First-principles data

orthorhombic calcium zirconium trioxide; MS0; optical transition energy (median): 8.775 eV
silver thioaluminate (space group #160); LAK; optical transition energy (median): 6.653 eV
I1 Ni1 O6 Rb1 (space group #149), at 4.5 GPa; HSE06+BSE; optical transition energy (median): 5.319 eV
F2 Sn1 Sr3 (space group #63), at 1 GPa; r²SCAN; optical transition energy (median): 2.534 eV
Ba1 F6 S1 (space group #5); HSE06+BSE; optical transition energy (median): 9.796 eV
Cu1 F1 Se1 Sr1 (space group #129), (001)-plane biaxial strain: -1.5%; MS2; optical transition energy (median): 5.851 eV
Ag4 Hf2 S1 Se5 (space group #6); r²SCAN; optical transition energy (median): 4.129 eV
Cd1 Mg2 O4 Zn1 (space group #2); GGA-PBEsol; optical transition energy (median): 7.902 eV; relative energy E$_{rel}$ (reference: C2/m ordering): 0.268 meV atom⁻¹
Au2 S2 Si1 Te2 Zn1 (space group #5); r²SCAN; optical transition energy (median): 4.419 eV
Cl4 I2 Na2 Sn1 (space group #139); GGA-PBEsol; optical transition energy (median): 6.909 eV
Cd1 Ge1 O5 Sc2 (space group #156); r2SCAN+rVV10; optical transition energy (median): 6.370 eV
Al1 Co1 Li1 Nb1 (space group #216), under uniaxial strain of -2.4% in the [110] direction, other dimensions fixed; GGA-PBEsol; optical transition energy (median): 2.195 eV; energy relative to the unstrained structure: 7.405 meV atom⁻¹; σ$_{uniaxial}$ (tensile > 0): -7.709 GPa
LiNbO3-type zinc metagermanate (space group #161); r²SCAN; optical transition energy (median): 10.30 eV
Ga4AlP5 (space group I-4m2), at 4.5 GPa; TASK; optical transition energy (median): 5.825 eV
PbSnMgTe3 (space group C2/c), C2 order with 71% unlike pairs; r²SCAN (remark: doubtful: a label or description may not fit the structure that was computed); optical transition energy (median): 2.346 eV; relative energy E$_{rel}$ (reference: Imm2 ordering): -1.048 meV atom⁻¹
Ba2LaAcO4Cl2 (space group Amm2); r²SCAN; optical transition energy (median): 8.947 eV
Al2 Ga2 Mg1 O8 Zn1 (space group #44), (001)-plane biaxial strain: -0.5%; mTASK; optical transition energy (median): 14.46 eV
C$_3$H$_3$BrO$_2$ (space group #36); r2SCAN+rVV10; optical transition energy (median): 8.824 eV
RbAlS2 (space group Ama2); GGA-PBEsol; optical transition energy (median): 6.961 eV; energy relative to the Immm phase: -2.11 meV atom⁻¹
Ge2 Se8 Si1 Sn1 (space group #81); GGA-PBEsol; optical transition energy (median): 4.403 eV
InSO3H (space group P-1), in the unit cell of InSeO3H; r²SCAN; optical transition energy (median): 7.886 eV
Br6 K2 Li1 Sc1 (space group #87); GGA-PBEsol; optical transition energy (median): 7.483 eV
gallium chloride (space group #2), at 2 GPa; r2SCAN+D3(BJ); optical transition energy (median): 9.854 eV
Ir8 S7 Te5 (space group #1), biaxially strained by +2.4% in the (001) plane, cell otherwise fixed; r²SCAN; optical transition energy (median): 2.086 eV; energy relative to the unstrained structure: 22.89 meV atom⁻¹; direction-averaged in-plane stress σ$_{ip}$ (positive for tension): 7.670 GPa